Computed values

According to RPBE ΔSCF on r²SCAN+rVV10 geometries, a surface Pt atom (bonded to 9 Pt, and to Cl of the adsorbate; level with the adsorbate-free surface's top heavy atom; one of 4 alike) beside the adsorbed product of the step SiH2Cl2 → SiH2Cl* + Cl* on clean (111) surface of platinum (θ = 0.94 nm⁻²) (remark: its lab check passed, but had no case like this; the program warned about the relaxation's electronic state; the product may have lower forms) has a core-level Pt 4f7/2 binding energy (from the Fermi level, calibrated to one measured line) of 70.95 eV and a core-level Pt 4f7/2 binding-energy shift (relative to the substrate's own line) of -0.11 eV.